Calculated properties

Q: What does HSE06 hybrid DFT give for the Fe_Ga–Zn_Ga complex in beta-Ga2O3 (charge 0, spin 2, on the Ga site with 4 O at a mean 1.84 Å and the Ga site with 6 O at a mean 2.00 Å, about C1 symmetry, nucleus: O with 2 Ga at 1.85 to 1.86 Å and 1 Fe at 1.92 Å, 1.92 Å from the atom with the most spin)?
A: The ¹⁷O isotropic hyperfine coupling constant is -13.5 MHz, the A_dip(¹⁷O) (A∥ = A_iso + 2A_dip) is 1.50 MHz, the C_Q(¹⁷O) is 6.57 MHz, the η_EFG is 0.27, the site spin magnetisation (Voronoi-cell integration) is 0.071 electrons and the net s-electron spin within the atom's projector augmented-wave sphere is 0.006 electrons.

Q: What does PBEsol on HSE06 geometries give for S on O's site in MgO (Fm-3m) (charge +3, spin 1/2, about C1 symmetry, nucleus: O with 6 Mg at 2.09 to 2.18 Å, 3.14 Å from the atom with the most spin) (remark: this charge is never the stable one)?
A: The ¹⁷O isotropic hyperfine coupling constant is -1.06 MHz, the A_dip(¹⁷O) (A∥ = A_iso + 2A_dip) is -4.58 MHz, the C_Q(¹⁷O) is 1.10 MHz and the site spin magnetisation (Voronoi-cell integration) is 0.029 electrons.